According to PBEsol, Li2TaSbO6 [R3] has a calculated E_gap of 3.12 eV.
According to r2SCAN, cesium tetrachloropalladate(II) [P4/mmm] has a calculated E_gap of 1.92 eV.